Calculated properties

| compound | symmetry | theory | longitudinal e_max [C/m²] | highest longitudinal piezoelectric charge constant d [pC/N] | maximum shear piezoelectric coefficient d [pC/N] | absolute value of the hydrostatic piezoelectric modulus dh [pC/N] | highest longitudinal piezoelectric coefficient g [mV m/N] | max. thickness-mode k² [%] |
|---|---|---|---|---|---|---|---|---|
| ordered CdSe0.75S0.25 | Pmn2_1, No. 31 | r²SCAN+rVV10 and r²SCAN | 0.36 | 8.6 | 13.3 | 0.4 | 94.4 | 1.7 |
| 21R-SiC | - | DFT-r2SCAN | 0.03 | 0.1 | 0.2 | 0.0 | 0.9 | 0.0 |
| Pr3Si2O7Cl3 | P2_1, No. 4 | DFT-r2SCAN | 0.72 | 5.5 | 9.1 | 4.1 | 46.3 | 2.8 |
| MoN2 | P-6m2 | DFT-r2SCAN | 0.91 | 2.5 | 5.0 | 0.0 | 17.3 | 1.1 |
| SrAg2SnSe4 | I222, No. 23 | r²SCAN+rVV10 and r²SCAN | 0.05 | 1.5 | 9.8 | 0.0 | 11.7 | 0.0 |
| chalcopyrite AgGaS2 | - | DFT-r2SCAN | 0.29 | 5.9 | 13.5 | 0.0 | 71.3 | 1.0 |
| ordered Mg0.5Zn0.5Se | Pmn2_1, No. 31 | r²SCAN+rVV10 and r²SCAN | 0.18 | 3.0 | 5.4 | 0.0 | 41.5 | 0.5 |
| AlSbO4 | I4_1md, No. 109 | DFT-r2SCAN | 0.02 | 0.1 | 0.3 | 0.1 | 1.6 | 0.0 |
| AgIn5Te8 | P-42m, No. 111 | r²SCAN+rVV10 and r²SCAN | 0.19 | 4.8 | 8.7 | 0.0 | 42.5 | 0.6 |
| CdSiN2 | I-42d | DFT-r2SCAN | 0.65 | 2.5 | 4.6 | 0.0 | 25.3 | 1.2 |
| Ca2CrVO7 | Cm, No. 8 | r²SCAN+U and HSE06 | 0.44 | 5.0 | 13.6 | 1.0 | 55.7 | 1.5 |
| HfZrRh2Sb2 | R3m, No. 160 | DFT-r2SCAN | 0.32 | 2.2 | 3.8 | 0.0 | 11.6 | 0.2 |
| kiddcreekite Cu6SnWS8 | - | DFT-r2SCAN | 0.04 | 0.7 | 1.1 | 0.0 | 8.9 | 0.0 |
| ordered MgTe0.75S0.25 | Pmn2_1, No. 31 | r²SCAN+rVV10 and r²SCAN | 0.36 | 9.1 | 12.9 | 0.4 | 127 | 2.8 |
| GaTe | R3m, No. 160 | r²SCAN+rVV10 and r²SCAN | 0.13 | 2.5 | 4.8 | 1.9 | 34.5 | 0.2 |
| CdIn4P4S | R3m, No. 160 | r²SCAN+rVV10 and r²SCAN | 0.16 | 1.8 | 2.8 | 0.3 | 16.6 | 0.2 |